Within PBEsol on HSE06 geometries, F on O's site next to a vacancy of Zn in wurtzite ZnO [P63mc] (charge +1, spin 1, about Cs symmetry, nucleus: Zn with 4 O at 1.94 to 2.01 Å, 2.01 Å from the atom with the most spin, mean of 2 alike, the higher in isotropic coupling's size of 2 such) (remark: the isotropic part lacks core polarization) is found to have an isotropic part of the zinc-67 hyperfine coupling of -7.83 MHz and an axial hyperfine parameter b(⁶⁷Zn) (where A∥ = a + 2b) of -0.98 MHz.
Within PBEsol on HSE06 geometries, the zinc–hydrogen complex (Zn_Ga–H_i) in monoclinic ZnGaInO4 [P2/m, #10] (Ga and Zn ordered in rows, charge +1, spin 1/2, about C1 symmetry, nucleus: Zn with 5 O at 1.93 to 2.17 Å, part of the defect, 2.06 Å from the atom with the most spin) (remark: the isotropic part lacks core polarization) is found to have an isotropic part of the zinc-67 hyperfine coupling of -9.25 MHz and an axial hyperfine parameter b(⁶⁷Zn) (where A∥ = a + 2b) of -1.03 MHz.